compound & symmetry & functional & theoretical energy gap [eV] \\
\hline
K2CoO3 & C2/m & HSE06 hybrid DFT & 2.98 \\